With r²SCAN, we obtain for carbon replacing nitrogen (C_N) (next to 1 Al and 3 In) in InAlN2 in R3m, No. 160 (substitution level 1/16) a ΔE_sub of 3.6 eV. With HSE06, we obtain for Ca5Mg4Y in P4/mmm, No. 123 an electronic density of states near the Fermi level (within about 0.4 eV) of 0.871 states/eV per atom. With TM, we obtain for a zinc-on-boron substitution in cubic boron arsenide (1/16 substitution) (remark: doubtful: it includes the strain energy of another functional's geometry) a ΔE_sub of 1.5 eV. With GGA-PBEsol, we obtain for the (010) surface of Ga3NAsSb in Cm (3.8 Å film) a theoretical minimum direct band gap of 1.765 eV. Calculations on the neutral titanium vacancy (V_Ti) in TiPtAl in P63/mmc, No. 194 (36-atom supercell) with OFR2 yield an electronic density of states near the Fermi level (within about 0.4 eV) of 0.726 states/eV per atom. Calculations on sodium replacing niobium (Na_Nb) in niobium(II) sulfide in P3m1, No. 156 (substitution level 1/18) with SCAN+rVV10 yield an electronic density of states near the Fermi level (within about 0.4 eV) of 0.550 states/eV per atom. Calculations on a sheet of Sb2SeTe2 in P-1 (2 layers) with rev-vdW-DF2 yield an ionization energy of 5.1 eV. Calculations on a (100)-oriented film of Y2HfGa2 (approximately 14 Å thick, indexed in the unit cell of the ordered structure) with HSE06 yield an electronic density of states near the Fermi level (within about 0.2 eV) of 0.760 states/eV per atom.